Calculated properties

| Formula | Space group | System | Theory | Remark | Effective harmonic phonon energy of the q = +1 potential energy curve in the +1/0 configuration coordinate diagram [meV] | ΔE_rel at q = 0, initial geometry q = +1 [eV] | S (q = 0, from the q = +1 geometry) | Effective harmonic phonon energy of the q = 0 potential energy curve in the +1/0 configuration coordinate diagram [meV] | Emission linewidth at 0 K for electron capture by the +1 charge state [eV] |
|---|---|---|---|---|---|---|---|---|---|
| monoclinic HfO2 | P21/c | interstitial F, net spin 2 μB at charge +1 and 1 μB at charge 0, in a metastable form at charge 0 | r2SCAN | the same atoms are lower as another defect; one charge would lose its carrier to a band; such values missed their lab check | 23 | 1.16 | 33 | 29 | 0.47 |